BiRuLa2O6 (space group R3), external pressure of 2.5 GPa / SCAN / density of states within about 0.2 eV of the Fermi level: 0.340 states/eV per atom / spin polarisation near the Fermi level: -100 % / largest spin moment on one atom: 0.801 μB